{"formula": "P on the Si site at the coincidence interface between tetragonal WSi2(110) and Ti-terminated TiN(111)", "case": "area per solute 0.71 nm², supercell with 4:9 surface cells, rotation angle 0.2°, in-plane strains in TiN of 1.2% and 0.4%", "xc": "DFT (r2SCAN)", "remark": "this method missed its lab check; an idealized interface, with no sites tried inside the TiN; the conductor would break within itself first", "ΔW_sep per solute atom (Rice-Wang), solute on the WSi2 fracture surface, negative for embrittlement [eV]": 0.12, "change in work of separation per unit area, solute on the WSi2 fracture surface [J/m^2]": 0.03}
{"formula": "β-Si3N4(0001) with 6.0 OH/nm² and 6.0 NH/nm²", "case": "reaction O-[C4H12NSi]* + Hf(NMe2)4 → O-Hf(NMe2)3* + [C4H12NSi]NMe2 (Hf(NMe2)4 = tetrakis(dimethylamido)hafnium) at a full inhibitor layer of bis(dimethylamino)dimethylsilane (bound by SiMe2(NMe2)2 + H* → SiC4H12N* + C2H7N; 2.0 per nm²), less one molecule per cell,, supercell area 1.50 nm², p_gas = 10 Pa", "xc": "transition-state theory on rev-vdW-DF2//r2SCAN+rVV10", "remark": "not checked against measurements; a structure isn't fully relaxed; an upper limit; from a constrained structure, not a true saddle; the slab has a lower form; the true top may be higher; with estimated vibrations", "log10 of the forward rate constant from the adsorbed state (s⁻¹) at 250 °C": -7.0}
{"formula": "the reaction MoCl5(g) + 5/2 HCOOH(g) → Mo(s) + 5/2 CO2(g) + 5 HCl(g)", "xc": "r2SCAN+rVV10//rev-vdW-DF2", "remark": "this method missed its lab check, putting depositions too far uphill", "electronic contribution to the reaction energy [eV]": 0.95, "thermodynamic driving force as ΔG of reaction at 200 °C, each gas at 1 bar [eV]": -1.84, "thermodynamic driving force as ΔG of reaction at 300 °C, each gas at 1 bar [eV]": -2.32, "thermodynamic driving force as ΔG of reaction at 400 °C, each gas at 1 bar [eV]": -2.81}
{"formula": "SiH3Cl on clean Ru(0001)", "case": "coverage 0.99 per nm², reacted: split into SiCl (on Ru) and 3 × H (on Ru), 3 Si-H bonds opened", "xc": "vdW-DF2", "length of the shortest adsorbate-to-surface Si-Ru bond [Å]": 2.39}
{"formula": "InGaZnO4", "sg": "P2/m", "case": "Sn on Ga's site next to interstitial H, with its cations ordered, net spin 1 μB at charge +1 and 0 μB at charge 0, in a metastable form at charge +1", "xc": "hybrid DFT (HSE06)", "remark": "one charge is never the lowest (negative U); the pair isn't bound at some charges; one vibration describes it poorly; such barriers missed their lab check, and real ones can be far lower", "classical electron capture barrier at charge +1 from the configuration coordinate diagram [eV]": 0.00, "ΔEb for e⁻ capture (Marcus), initial charge state +1 [eV]": 0.03, "classical barrier to hole trapping by the defect in charge state 0, from configuration-coordinate curves [eV]": 0.01, "Marcus hole-capture barrier, q = 0 [eV]": 0.00}
{"formula": "gas-phase dipolar dissociation e⁻ + AlF3(CO) → AlF3⁻ + CO⁺ + e⁻", "xc": "ωB97M-V//ωB97X-D3(BJ)", "remark": "not checked against measurements", "thermochemical threshold at 0 K [eV]": 13.95}
{"formula": "α-AlF3(01-12) carrying one AlF3 adspecies", "case": "ligand transfer F* + Si(CH3)4 → CH3* + SiF(CH3)3, which hands CH3 to the added Al atom (originally bonded to 5 F), 1.92 nm² slab cell", "xc": "HSE06-D3(BJ)//r2SCAN+rVV10", "remark": "r2SCAN+rVV10 missed its lab check on barriers; a higher saddle may lie on the way; the barrier may be largely the molecule's release from another site", "barrier height measured from the adsorbed state [eV]": 1.55, "TS energy relative to separated reactants [eV]": 0.67, "activation energy of the reverse reaction, measured from the adsorbed products [eV]": 1.69}
{"formula": "P_Mo in MoSi2(110) (tetragonal, Mo/Si termination, site depth 4.6 Å)", "case": "P does not stay on-site when relaxed", "xc": "rev-vdW-DF2", "P z-coordinate relative to the top atoms of the clean slab (positive towards vacuum) [Å]": -3.86, "distance of P from the ideal lattice position [Å]": 0.81, "closest phosphorus–silicon contact distance [Å]": 2.26, "closest phosphorus–molybdenum contact distance [Å]": 2.72, "Bader charge of the phosphorus atom [e]": -0.95, "greatest distance moved by a host atom [Å]": 0.43}
{"formula": "clean Si(100)-p(2×2) with buckled dimers", "case": "surface Si atom (bonded to 3 Si, and to C of the adsorbate; 0.4 Å below the adsorbate-free surface's top heavy atom; one of 2 alike) beside intact adsorbed CF2, coverage 0.85 × 10¹⁴ cm⁻²", "xc": "PBEsol ΔSCF on r2SCAN+rVV10 geometries", "Si 2p3/2 core-level binding energy (CLBE, from the surface's pre-adsorption vacuum level, aligned to one measured peak) [eV]": 104.21, "EB(Si 2p3/2) − EB(substrate Si 2p3/2) [eV]": -0.13}
{"formula": "gas-phase dissociative ionization e⁻ + YCl2(NEtMe) → YCl2⁺ + NEtMe + 2 e⁻", "xc": "B2GP-PLYP-D3(BJ)//ωB97X-D3(BJ)", "remark": "not checked against measurements", "thermochemical threshold at 0 K [eV]": 10.42}
{"formula": "Ga2O3 in the amorphous state", "case": "Ga atom (bonded to 5 O; 3.43 Å from the defect) at an O vacancy holding one H (charge -1; as H on metal; the missing O was bonded to 3 Ga; nearest metals Ga at 1.7 Å, Ga at 1.8 Å, Ga at 2.5 Å, Ga at 3.0 Å and Ga at 3.7 Å)", "xc": "DFT (r2SCAN)", "remark": "not checked against measurements; a learned potential made the glass; metals trap two of the electrons, and in HSE06 such forms are almost never as stable as charge +1; without the cell's charged background, about 0.2 eV higher per unit of positive charge; with the core hole its sign may differ", "initial-state Ga 1s core-level binding energy shift relative to the Ga average in the defect-free film [eV]": -0.11, "defect-induced initial-state shift in the Ga 1s binding energy of the same atom [eV]": 0.00}
{"formula": "SnHF⁻ formation by gas-phase elimination of atomic F from SnHF2⁻", "xc": "ωB97M-V//ωB97X-D3(BJ)", "remark": "not checked against measurements", "ΔE_diss(0 K) [eV]": 5.36}